Relaxed structures from a DFT study of these cases, among others:
- a bilayer of HfSSe (S-Hf-Se from the bottom) on HfSe2 in AbC AcB stacking; sites lettered from the bottom, anions in capitals, strained to a common lattice
- a bilayer of HfSSe (S-Hf-Se from the bottom) on HfSe2 in AbC BaC stacking; sites lettered from the bottom, anions in capitals, strained to a common lattice
- a bilayer of HfSSe (S-Hf-Se from the bottom) on HfSe2 midway between AbC AcB and AbC BaC stacking; sites lettered from the bottom, anions in capitals, strained to a common lattice
- a bilayer of HfSSe (S-Hf-Se from the bottom) on HfSe2 in AbC CbA stacking; sites lettered from the bottom, anions in capitals, strained to a common lattice
- a bilayer of HfSSe (S-Hf-Se from the bottom) on HfSe2 sliding from AbC AcB to AbC BaC stacking; sites lettered from the bottom, anions in capitals, strained to a common lattice
- a bilayer of HfSSe (S-Hf-Se from the bottom) on HfSe2 with its upper layer shifted 1/6 of the cell's long diagonal from AbC CbA stacking; sites lettered from the bottom, anions in capitals, strained to a common lattice
- a bilayer of HfSSe (S-Hf-Se from the bottom) on HfSe2 with its upper layer shifted 5/12 of the cell's long diagonal from AbC CbA stacking; sites lettered from the bottom, anions in capitals, strained to a common lattice
- a bilayer of HfSSe (S-Hf-Se from the bottom) on HfSe2 with its upper layer shifted 7/12 of the cell's long diagonal from AbC CbA stacking; sites lettered from the bottom, anions in capitals, strained to a common lattice

They can include metastable forms, forms that only their symmetry keeps from distorting, and reference structures, such as a clean host or a free molecule. Many lattices were held, and may come from another functional.

A free-standing sheet (2 Hf, 1 S and 3 Se atoms), relaxed in r2SCAN+rVV10:
6
Lattice="3.2185 -1.8582 0 3.2185 1.8582 0 0 0 24" pbc="T T F"
Se 0 0 7.116
Hf 2.146 0 8.688
Se 4.291 0 10.26
S 4.291 0 13.917
Hf 2.146 0 15.289
Se 0 0 16.884

A free-standing sheet (2 Hf, 1 S and 3 Se atoms), relaxed in r2SCAN+rVV10 with the layers' lateral shift held:
6
Lattice="3.2185 -1.8582 0 3.2185 1.8582 0 0 0 24" pbc="T T F"
Se 0.001 0 7.223
Hf 2.148 0 8.796
Se 4.288 0 10.368
S 5.367 0 13.809
Hf 3.216 0 15.181
Se 1.072 0 16.776

A free-standing sheet (2 Hf, 1 S and 3 Se atoms), relaxed in r2SCAN+rVV10:
6
Lattice="3.2185 -1.8582 0 3.2185 1.8582 0 0 0 24" pbc="T T F"
Se 0 0 7.368
Hf 2.146 0 8.941
Se 4.291 0 10.513
S 0 0 13.664
Hf 4.291 0 15.036
Se 2.146 0 16.631

A free-standing sheet (2 Hf, 1 S and 3 Se atoms), relaxed in r2SCAN+rVV10 with the layers' lateral shift held:
6
Lattice="3.2185 -1.8582 0 3.2185 1.8582 0 0 0 24" pbc="T T F"
Se 6.436 0 7.347
Hf 2.145 0 8.92
Se 4.293 0 10.492
S 0.535 0 13.685
Hf 4.829 0 15.057
Se 2.682 0 16.652

A free-standing sheet (2 Hf, 1 S and 3 Se atoms), relaxed in r2SCAN+rVV10 with the layers' lateral shift held:
6
Lattice="3.2185 -1.8582 0 3.2185 1.8582 0 0 0 24" pbc="T T F"
Se 0 0 7.328
Hf 2.146 0 8.9
Se 4.291 0 10.472
S 1.073 0 13.705
Hf 5.365 0 15.077
Se 3.218 0 16.672

A free-standing sheet (2 Hf, 1 S and 3 Se atoms), relaxed in r2SCAN+rVV10 with the layers' lateral shift held:
6
Lattice="3.2185 -1.8582 0 3.2185 1.8582 0 0 0 24" pbc="T T F"
Se 0 0 7.347
Hf 2.147 0 8.919
Se 4.29 0 10.492
S 1.61 0 13.685
Hf 5.901 0 15.058
Se 3.754 0 16.653

A free-standing sheet (2 Hf, 1 S and 3 Se atoms), relaxed in r2SCAN+rVV10:
6
Lattice="3.2185 -1.8582 0 3.2185 1.8582 0 0 0 24" pbc="T T F"
Se 0 0 7.368
Hf 2.146 0 8.94
Se 4.291 0 10.513
S 2.146 0 13.664
Hf 0 0 15.037
Se 4.291 0 16.632

A free-standing sheet (2 Hf, 1 S and 3 Se atoms), relaxed in r2SCAN+rVV10 with the layers' lateral shift held:
6
Lattice="3.2185 -1.8582 0 3.2185 1.8582 0 0 0 24" pbc="T T F"
Se 6.436 0 7.223
Hf 2.143 0 8.796
Se 4.295 0 10.368
S 3.215 0 13.809
Hf 1.075 0 15.181
Se 5.365 0 16.776

A free-standing sheet (1 Hf and 2 Se atoms), relaxed in rev-vdW-DF2:
3
Lattice="3.2071 -1.8516 0 3.2071 1.8516 0 0 0 18" pbc="T T F"
Se 0 0 7.405
Hf 2.138 0 9
Se 4.276 0 10.595

A free-standing sheet (1 Hf, 1 S and 1 Se atoms), relaxed in rev-vdW-DF2:
3
Lattice="3.2071 -1.8516 0 3.2071 1.8516 0 0 0 17" pbc="T T F"
S 0 0 6.997
Hf 2.138 0 8.383
Se 4.276 0 10.004

A free-standing sheet (2 Hf, 1 S and 3 Se atoms), relaxed in rev-vdW-DF2:
6
Lattice="3.2071 -1.8516 0 3.2071 1.8516 0 0 0 24" pbc="T T F"
Se 0 0 7.122
Hf 2.138 0 8.718
Se 4.276 0 10.312
S 4.276 0 13.871
Hf 2.138 0 15.257
Se 0 0 16.878

A free-standing sheet (2 Hf, 1 S and 3 Se atoms), relaxed in rev-vdW-DF2 with the layers' lateral shift held:
6
Lattice="3.2071 -1.8516 0 3.2071 1.8516 0 0 0 24" pbc="T T F"
Se 0.001 0 7.226
Hf 2.141 0 8.822
Se 4.273 0 10.418
S 5.349 0 13.766
Hf 3.204 0 15.152
Se 1.069 0 16.773

A free-standing sheet (2 Hf, 1 S and 3 Se atoms), relaxed in rev-vdW-DF2:
6
Lattice="3.2071 -1.8516 0 3.2071 1.8516 0 0 0 24" pbc="T T F"
Se 0 0 7.365
Hf 2.138 0 8.961
Se 4.276 0 10.557
S 0 0 13.626
Hf 4.276 0 15.014
Se 2.138 0 16.634

A free-standing sheet (2 Hf, 1 S and 3 Se atoms), relaxed in rev-vdW-DF2 with the layers' lateral shift held:
6
Lattice="3.2071 -1.8516 0 3.2071 1.8516 0 0 0 24" pbc="T T F"
Se 6.414 0 7.341
Hf 2.138 0 8.937
Se 4.277 0 10.533
S 0.533 0 13.651
Hf 4.813 0 15.038
Se 2.672 0 16.658

A free-standing sheet (2 Hf, 1 S and 3 Se atoms), relaxed in rev-vdW-DF2 with the layers' lateral shift held:
6
Lattice="3.2071 -1.8516 0 3.2071 1.8516 0 0 0 24" pbc="T T F"
Se 0 0 7.322
Hf 2.139 0 8.918
Se 4.276 0 10.514
S 1.069 0 13.669
Hf 5.347 0 15.057
Se 3.206 0 16.678

A free-standing sheet (2 Hf, 1 S and 3 Se atoms), relaxed in rev-vdW-DF2 with the layers' lateral shift held:
6
Lattice="3.2071 -1.8516 0 3.2071 1.8516 0 0 0 24" pbc="T T F"
Se 0 0 7.34
Hf 2.14 0 8.936
Se 4.275 0 10.532
S 1.605 0 13.651
Hf 5.88 0 15.039
Se 3.74 0 16.66

A free-standing sheet (2 Hf, 1 S and 3 Se atoms), relaxed in rev-vdW-DF2:
6
Lattice="3.2071 -1.8516 0 3.2071 1.8516 0 0 0 24" pbc="T T F"
Se 0 0 7.362
Hf 2.138 0 8.957
Se 4.276 0 10.554
S 2.138 0 13.629
Hf 0 0 15.017
Se 4.276 0 16.638

A free-standing sheet (2 Hf, 1 S and 3 Se atoms), relaxed in rev-vdW-DF2 with the layers' lateral shift held:
6
Lattice="3.2071 -1.8516 0 3.2071 1.8516 0 0 0 24" pbc="T T F"
Se 0 0 7.227
Hf 2.135 0 8.823
Se 4.28 0 10.418
S 3.204 0 13.765
Hf 1.071 0 15.152
Se 5.346 0 16.773

A free-standing sheet (1 Hf and 2 Se atoms), relaxed in optB86b-vdW:
3
Lattice="3.2025 -1.8489 0 3.2025 1.8489 0 0 0 18" pbc="T T F"
Se 0 0 7.403
Hf 2.135 0 9
Se 4.27 0 10.597

A free-standing sheet (1 Hf, 1 S and 1 Se atoms), relaxed in optB86b-vdW:
3
Lattice="3.2025 -1.8489 0 3.2025 1.8489 0 0 0 17" pbc="T T F"
S 0 0 6.995
Hf 2.135 0 8.383
Se 4.27 0 10.006

A free-standing sheet (2 Hf, 1 S and 3 Se atoms), relaxed in optB86b-vdW:
6
Lattice="3.2025 -1.8489 0 3.2025 1.8489 0 0 0 24" pbc="T T F"
Se 0 0 7.116
Hf 2.135 0 8.714
Se 4.27 0 10.311
S 4.27 0 13.872
Hf 2.135 0 15.26
Se 0 0 16.883

A free-standing sheet (2 Hf, 1 S and 3 Se atoms), relaxed in optB86b-vdW with the layers' lateral shift held:
6
Lattice="3.2025 -1.8489 0 3.2025 1.8489 0 0 0 24" pbc="T T F"
Se 0.001 0 7.22
Hf 2.138 0 8.818
Se 4.266 0 10.415
S 5.341 0 13.768
Hf 3.2 0 15.157
Se 1.067 0 16.78

A free-standing sheet (2 Hf, 1 S and 3 Se atoms), relaxed in optB86b-vdW:
6
Lattice="3.2025 -1.8489 0 3.2025 1.8489 0 0 0 24" pbc="T T F"
Se 0 0 7.357
Hf 2.135 0 8.956
Se 4.27 0 10.553
S 0 0 13.63
Hf 4.27 0 15.019
Se 2.135 0 16.642

A free-standing sheet (2 Hf, 1 S and 3 Se atoms), relaxed in optB86b-vdW with the layers' lateral shift held:
6
Lattice="3.2025 -1.8489 0 3.2025 1.8489 0 0 0 24" pbc="T T F"
Se 6.404 0 7.334
Hf 2.135 0 8.932
Se 4.271 0 10.53
S 0.532 0 13.653
Hf 4.805 0 15.043
Se 2.669 0 16.665

A free-standing sheet (2 Hf, 1 S and 3 Se atoms), relaxed in optB86b-vdW with the layers' lateral shift held:
6
Lattice="3.2025 -1.8489 0 3.2025 1.8489 0 0 0 24" pbc="T T F"
Se 0 0 7.315
Hf 2.136 0 8.913
Se 4.269 0 10.51
S 1.067 0 13.672
Hf 5.339 0 15.062
Se 3.202 0 16.685

A free-standing sheet (2 Hf, 1 S and 3 Se atoms), relaxed in optB86b-vdW with the layers' lateral shift held:
6
Lattice="3.2025 -1.8489 0 3.2025 1.8489 0 0 0 24" pbc="T T F"
Se 0 0 7.333
Hf 2.136 0 8.931
Se 4.268 0 10.529
S 1.602 0 13.654
Hf 5.871 0 15.044
Se 3.735 0 16.667

A free-standing sheet (2 Hf, 1 S and 3 Se atoms), relaxed in optB86b-vdW:
6
Lattice="3.2025 -1.8489 0 3.2025 1.8489 0 0 0 24" pbc="T T F"
Se 0 0 7.355
Hf 2.135 0 8.953
Se 4.27 0 10.551
S 2.135 0 13.631
Hf 0 0 15.022
Se 4.27 0 16.645

A free-standing sheet (2 Hf, 1 S and 3 Se atoms), relaxed in optB86b-vdW with the layers' lateral shift held:
6
Lattice="3.2025 -1.8489 0 3.2025 1.8489 0 0 0 24" pbc="T T F"
Se 6.404 0 7.221
Hf 2.131 0 8.819
Se 4.274 0 10.416
S 3.199 0 13.767
Hf 1.07 0 15.156
Se 5.339 0 16.779

A free-standing sheet (1 Hf and 2 Se atoms), relaxed in LDA:
3
Lattice="3.157 -1.8227 0 3.157 1.8227 0 0 0 18" pbc="T T F"
Se 0 0 7.421
Hf 2.105 0 9
Se 4.209 0 10.579

A free-standing sheet (1 Hf, 1 S and 1 Se atoms), relaxed in LDA:
3
Lattice="3.157 -1.8227 0 3.157 1.8227 0 0 0 17" pbc="T T F"
S 0 0 7.01
Hf 2.105 0 8.384
Se 4.209 0 9.991

A free-standing sheet (2 Hf, 1 S and 3 Se atoms), relaxed in LDA:
6
Lattice="3.157 -1.8227 0 3.157 1.8227 0 0 0 24" pbc="T T F"
Se 0 0 7.211
Hf 2.105 0 8.791
Se 4.209 0 10.37
S 4.209 0 13.806
Hf 2.105 0 15.183
Se 0 0 16.788

A free-standing sheet (2 Hf, 1 S and 3 Se atoms), relaxed in LDA with the layers' lateral shift held:
6
Lattice="3.157 -1.8227 0 3.157 1.8227 0 0 0 24" pbc="T T F"
Se 0 0 7.315
Hf 2.107 0 8.895
Se 4.207 0 10.475
S 5.264 0 13.702
Hf 3.154 0 15.079
Se 1.053 0 16.684

A free-standing sheet (2 Hf, 1 S and 3 Se atoms), relaxed in LDA:
6
Lattice="3.157 -1.8227 0 3.157 1.8227 0 0 0 24" pbc="T T F"
Se 0 0 7.459
Hf 2.105 0 9.039
Se 4.209 0 10.62
S 0 0 13.557
Hf 4.209 0 14.935
Se 2.105 0 16.54

A free-standing sheet (2 Hf, 1 S and 3 Se atoms), relaxed in LDA with the layers' lateral shift held:
6
Lattice="3.157 -1.8227 0 3.157 1.8227 0 0 0 24" pbc="T T F"
Se -0.001 0 7.434
Hf 2.105 0 9.014
Se 4.21 0 10.595
S 0.525 0 13.582
Hf 4.738 0 14.96
Se 2.63 0 16.565

A free-standing sheet (2 Hf, 1 S and 3 Se atoms), relaxed in LDA with the layers' lateral shift held:
6
Lattice="3.157 -1.8227 0 3.157 1.8227 0 0 0 24" pbc="T T F"
Se 0 0 7.414
Hf 2.106 0 8.994
Se 4.209 0 10.575
S 1.052 0 13.601
Hf 5.263 0 14.98
Se 3.156 0 16.586

A free-standing sheet (2 Hf, 1 S and 3 Se atoms), relaxed in LDA with the layers' lateral shift held:
6
Lattice="3.157 -1.8227 0 3.157 1.8227 0 0 0 24" pbc="T T F"
Se 0 0 7.432
Hf 2.106 0 9.011
Se 4.208 0 10.593
S 1.579 0 13.583
Hf 5.789 0 14.962
Se 3.682 0 16.568

A free-standing sheet (2 Hf, 1 S and 3 Se atoms), relaxed in LDA:
6
Lattice="3.157 -1.8227 0 3.157 1.8227 0 0 0 24" pbc="T T F"
Se 0 0 7.453
Hf 2.105 0 9.032
Se 4.209 0 10.615
S 2.105 0 13.561
Hf 0 0 14.941
Se 4.209 0 16.547

A free-standing sheet (2 Hf, 1 S and 3 Se atoms), relaxed in LDA with the layers' lateral shift held:
6
Lattice="3.157 -1.8227 0 3.157 1.8227 0 0 0 24" pbc="T T F"
Se 0 0 7.317
Hf 2.102 0 8.897
Se 4.212 0 10.477
S 3.155 0 13.699
Hf 1.054 0 15.077
Se 5.262 0 16.682

A free-standing sheet (2 Hf, 1 S and 3 Se atoms), relaxed in r2SCAN+rVV10 with the layers' lateral shift held:
6
Lattice="3.2185 -1.8582 0 3.2185 1.8582 0 0 0 24" pbc="T T F"
Se 3.218 1.856 7.282
Hf 2.146 -0.002 8.855
Se 4.291 0.004 10.427
S 1.073 0.461 13.75
Hf 5.365 0.466 15.123
Se 3.218 0.467 16.718
